First-principles data

formula; case; theory; remark; result
α-PbO₂-type TiO₂ with 2 In and 1 Mo both substituting for Ti per 8 formula units; lowest arrangement found, stress-free, space group P1; r2SCAN+rVV10; "not checked against measurements; the α-PbO2-type cell's phonons weren't tested"; "avg. bond distance for Ti 1.926 Å; effective number of nearest neighbors around Ti 5.2; avg. bond distance for Mo 1.875 Å; effective number of nearest neighbors around Mo 5.2; avg. bond distance for In 2.153 Å; effective number of nearest neighbors around In 5.8"
amorphous form of InGaZnO₄; "O atom (bonded to 1 In, 1 Ga and 1 Zn; 2.92 Å from the defect) at interstitial H (charge -1; as a hydroxyl; nearest metals Zn at 2.3 Å, Ga at 2.3 Å, Ga at 2.5 Å, Ga at 2.6 Å and Zn at 2.9 Å)"; r2SCAN; "not checked against measurements; a learned potential made the glass; it may ionize in a larger cell; metals trap two of the electrons, and in HSE06 such forms are almost never as stable as charge +1; without the cell's charged background, about 0.2 eV higher per unit of positive charge; with the core hole its sign may differ"; "O 1s XPS binding energy shift (initial-state approximation) referenced to the mean of all O sites in the defect-free film -0.52 eV; initial-state O 1s core-level binding energy shift relative to the same atom in the defect-free structure -0.01 eV"